Formula & Space group & System & Functional & Density of states N(E) averaged over approximately E$_{F}$ ± 0.2 eV [states/eV per atom] & Mean Fermi speed [10⁵ m/s] & Strain energy [meV/atom] & Mean in-plane stress σ$_{∥}$ (positive = tensile) [GPa] \\
\hline
MoN$_{2}$Zr & P-6m2 & (0001)-plane biaxial strain: +1%, cell clamped out of plane & PBEsol & 0.437 & 4.570 & 4.533 & 5.716 \\